Crystal, System, Method, Remark, Result
otherwise clean Si(001)-2×1, "reaction Cl* + H* → HCl(g) (recombinative desorption) at the two atoms of one dimer (Si-Cl and Si-H), 2.36 nm² cell", RPBE//r²SCAN+rVV10, not checked against measurements, reaction energy (to the separated products) 2.31 eV
bare Ru(0001), "reaction [S]* + HfCl4 → Cl* + [S]HfCl3* at a full inhibitor layer of benzenethiol (bound by PhSH → C6H5* + S* + ½ H2; 1.9 per nm²), 1.57 nm² cell", rev-vdW-DF2//r²SCAN+rVV10, not checked against measurements, reaction energy (from the separated reactants to the adsorbed products) -0.03 eV
bare molybdenum(110), "reaction MoO2Cl2 → MoO2Cl* + Cl* at a full inhibitor layer of trimethoxy(propyl)silane (bound by Si(nPr)(OMe)3 → SiC5H13O2* + CH2O* + ½ H2; 2.0 per nm²), less one molecule per cell,, 1.54 nm² periodic slab model", optB88-vdW//r²SCAN+rVV10, not checked against measurements, reaction energy (from the separated reactants to the adsorbed products) -5.12 eV
amorphous HfO₂ with 6.7 OH/nm², "reaction O-H* + O-Hf(NEtMe)3* → (O)2Hf(NEtMe)2* + HNEtMe (later ligand exchange; following O-H* + Hf(NEtMe)4 → O-Hf(NEtMe)3* + HNEtMe; the grafted Hf is bonded to two O and one OH of the surface), 1.19 nm² simulation cell", RPBE//r²SCAN+rVV10, not checked against measurements; one patch of a glass that a learned potential made; other bonds change too, reaction energy (to the separated products) -0.46 eV; desorption energy of the gaseous product 0.00 eV